Ga3Al5P5As3 (Cm), Si substituting for Al (site 2 of 5), 5% Si by r2SCAN meta-GGA → unit-cell parameter a 25.65 Å, cell length b 3.912 Å, length of lattice vector c 6.787 Å, average distance from the dopant site to its 4 nearest neighbors 2.320 Å, volumetric strain based on volume per atom -0.528 %
Sn2S3Te, Sb atom occupying a S lattice site (site 2 of 3) in a sheet, substitution level 1/18 by HSE06 hybrid DFT → calculated width of the largest electronic gap close to E_F 0.494 eV, calculated occupied-unoccupied gap 0.000 eV
ZnInAsTe (R3m) by r2SCAN+rVV10 → direction-averaged hole mass m_h (harmonic mean) 0.402 m_e
Rb2Ni3S4 (Fmmm), (110) surface, 10.0 Å film by MACE-MPA-0 (machine-learned potential) → γ_surf 0.70 J m⁻²
Ca2B2SiO7 (P-421m), (100) surface, 7.1 Å film by r2SCAN+D4 → γ_surf 1.05 J m⁻²
L10 PdCd, neutral vacancy on the Cd sublattice, 32-atom simulation cell by DFT (PBEsol) → electronic density of states near the Fermi level (within about 0.4 eV) 0.261 states/eV per atom
PbVAsO6 (P312), neutral Li interstitial defect, relative to the pure elements, supercell of 27 atoms by r2SCAN meta-GGA → energy of formation -2.64 eV
CoPdNi2 (R3m), (11-20)-oriented surface, slab thickness = 6.4 Å by EAM (force field) → γ_surf 1.86 J m⁻²
Sr2NH (R-3m), (10-10)-oriented surface, slab thickness = 5.4 Å by r2SCAN meta-GGA → calculated energy band gap 0.15 eV
Ta2VIr3Rh3Co3 (P-1) by r2SCAN meta-GGA → calculated energy band gap 0.00 eV
IrPdNi2Si2 (P4mm), neutral Pd-on-Ni antisite, 24-atom simulation cell by BLYP → electronic density of states near the Fermi level (within about 0.4 eV) 0.368 states/eV per atom
Pd12Zn3Bi (P4/mmm), neutral Bi-on-Pd antisite (site 3 of 5), 32-atom simulation cell by MGGAC → electronic density of states near the Fermi level (within about 0.4 eV) 0.587 states/eV per atom
Mg2ZnSi (Amm2), (010)-oriented surface, slab thickness = 11.7 Å by BLYP (remark: doubtful: it includes the strain energy of another functional's geometry) → γ_surf 0.60 J m⁻²
MoFe4Pt (F-43m) by optB86b-vdW (remark: doubtful) → electronic density of states near the Fermi level (within about 0.4 eV) 0.853 states/eV per atom, spin polarization near E_F -7.96 %, largest local spin magnetic moment μ_spin 1.788 Bohr magnetons
PdAu4In2 (Cmmm) by HSE06 hybrid DFT → electronic density of states near the Fermi level (within about 0.4 eV) 0.306 states/eV per atom
Mn7P4 (P-6m2) by OFR2 → electronic density of states near the Fermi level (within about 0.4 eV) 0.685 states/eV per atom, spin polarization near E_F -20.80 %, largest local spin magnetic moment μ_spin 3.674 Bohr magnetons
Zr5TiN6 (P-3m1), neutral O interstitial defect, 36-atom simulation cell by r2SCAN-L → electronic density of states near the Fermi level (within about 0.4 eV) 0.326 states/eV per atom
Ir2MnTe6, thin film exposing the (010) face, about 8 Å thick, orientation given in the ordered crystal's axes, with rhodium in place of the outermost iridium by r2SCAN meta-GGA → electronic density of states near the Fermi level (within about 0.2 eV) 0.505 states/eV per atom, spin polarization near E_F 8.27 %, largest local spin magnetic moment μ_spin 3.682 Bohr magnetons
Sr2PdCuAs2 (P-6m2), La substituting for Sr, 1 in 8 by vdW-DF-cx (remark: doubtful) → electronic density of states near the Fermi level (within about 0.4 eV) 0.216 states/eV per atom
InNiGe (F-43m), (110)-oriented surface, slab thickness = 4.2 Å by HSE06 hybrid DFT → E_vac − E_F 4.47 eV
NaIn2BiI6 (R3), neutral In vacancy (site 1 of 2), 30-atom cell, from the pure elements by HSE06 hybrid DFT → energy of formation 1.23 eV
YCoGe2 (Cmcm), (001)-oriented surface, slab thickness = 6.1 Å by r2SCAN meta-GGA → E_vac − E_F 4.25 eV
YB6 (Pm-3m), Pd substituting for Y, 1 in 4 by optB88-vdW → electronic density of states near the Fermi level (within about 0.4 eV) 0.098 states/eV per atom
FeF2 (Pbcn), (001)-oriented surface, slab thickness = 9.8 Å by DFT (PBEsol) (remark: not the ground state) → largest local spin magnetic moment μ_spin 3.524 Bohr magnetons